DFT results

With LDA, we obtain for cubic Tl₂LiSbI₆ in Fm3̄m an electron effective mass of 0.35 electron masses.

Calculations on Ga2B3N3As2 in Cm (on the lattice of Ga2B3N3P2) with PBE yield an electron effective mass of 0.38 electron masses.

Calculations on lead-tin yellow type I (Pb₂SnO₄) in P4₂/mbc (2 GPa) with AM05 yield an electron effective mass of 0.29 electron masses.

With PBEsol, we obtain for cubic Cs₃YBr₆ in Fm3̄m an electron effective mass of 0.39 electron masses.

Calculations on tetragonal HfZrGe₂O₈ in I4̄ (uniaxially strained by -1.5% along [110]) with PBE yield an electron effective mass of 0.79 electron masses.

With GFN1-xTB (tight binding), we obtain for AlB3N4 in Imm2 (remark: doubtful: it relaxed to a cell whose proportions differ from the given one's by over 8%) an electron effective mass of 1.40 electron masses.

With PBEsol, we obtain for VPO5 in C2/m (+1.5% shear strain between [010] and [100]) (remark: doubtful) an electron effective mass of 3.84 electron masses.

Calculations on cubic RbSrLaTeO₆ in F4̄3m (6 GPa) with PBE yield an electron effective mass of 0.54 electron masses.

Calculations on rhombohedral La₂RuTiO₆ in R3̄ with PBE yield an electron effective mass of 0.86 electron masses.

Calculations on GaAlAs2 in Cm with PBEsol (remark: doubtful) yield an electron effective mass of 0.19 electron masses.

Calculations on monoclinic HfZrTi₂O₈ in Pm (uniaxially strained by -1.5% along [010]) with WC yield an electron effective mass of 1.76 electron masses.

Calculations on AlH3 in R-3c (-2.4% biaxial strain in the (0001) plane) with PBEsol yield an electron effective mass of 0.32 electron masses.

Calculations on tetragonal LaScNb₂O₈ in I4̄ with AM05 (remark: doubtful) yield an electron effective mass of 5.09 electron masses.

Calculations on O3-sodium chromium oxide with PBEsol (remark: not the ground state) yield an electron effective mass of 1.42 electron masses.

Calculations on orthorhombic Ta₃VO₁₀ in Amm2 with PBEsol (remark: doubtful) yield an electron effective mass of 1.36 electron masses.

With GLLB-SC, we obtain for galena (lead monosulfide) (+2.4% strain along the [001] axis, no transverse cell relaxation) an electron effective mass of 0.20 electron masses. Experiment gives unstrained PbS (halite, Fm-3m) an electron mass of 0.16 m_e (density-of-states).